DFT results

With r2SCAN+rVV10, we obtain for a CoAl(001)/BaTiO$_{3}$(001)/CoAl(001) capacitor (P4mm film, Co-terminated electrodes) under short-circuit boundary conditions (17 cation planes thick, ending in BaO, CsCl-type CoAl strained to fit the film, abrupt single-domain model, at the interface that the polarization points away from) (remark: not checked against measurements) an areal density of contacts from the film's O to the electrode's Co of 6.4 per nm², a shortest length of contacts from the film's O to the electrode's Co of 1.93 Å, a mean length of contacts from the film's O to the electrode's Co of 1.93 Å, an areal density of contacts from the film's Ba to the electrode's Co of 31.8 per nm², a shortest length of contacts from the film's Ba to the electrode's Co of 2.45 Å and a mean length of contacts from the film's Ba to the electrode's Co of 3.33 Å.